Compound; Symmetry; Method; Mean spin splitting at the Fermi level in r2SCAN [meV]
rhombohedral Ta₃C₂H; R3m, No. 160; r2SCAN with spin-orbit coupling; 60
rhombohedral Sc₂SeS; R3m, No. 160; r2SCAN with spin-orbit coupling; 7